| Crystal | Symmetry | Method | K0 [GPa] |
|---|---|---|---|
| SrSb2Sc2O7 | R32 | MACE-MPA-0 (machine-learned potential) | 37 |